crystal, system, method, remark, effective correlation energy U (charge +3) [eV], effective correlation energy U (charge +2) [eV], effective correlation energy U (charge +1) [eV], effective correlation energy U (charge 0) [eV]
"substitutional nitrogen (N_O) near the interface in an amorphous Al2O3-on-In3GaZn2O8 stack, both layers amorphous", "z = 2.4 Å into a-In3GaZn2O8 (z = 0 at interface 1), bonding neighbors: 2 Ga, 1 Zn", HSE06, one site in one model; includes a wider rearrangement of the stack; not converged with the cell's size; this method missed its lab check, -0.23, 0.35, -0.57, 0.61